Simulation summary

formula & space group & case & method & E_surf [J/m2] & observed \\
\hline
In & I4/mmm & (001) surface, 4.6 Å film & CHGNet 0.3.0 (machine-learned potential) & 0.1 & In (I4/mmm): mean surface energy 0.6 J/m² \\